DFT results

r2SCAN+rVV10 gives the reaction Si2H6(g) → SiH3* + SiH3* (dissociative adsorption; SiH3 goes to the N rest atom and SiH3 to the Al adatom) at an adatom and the nearest rest atom (bare Al and bare N) on clean AlN(000-1)-2×2 with Al adatoms (1.00 nm² cell) a length of the new Si-N bond in the product of 1.74 Å and a length of the new Si-Al bond in the product of 2.45 Å.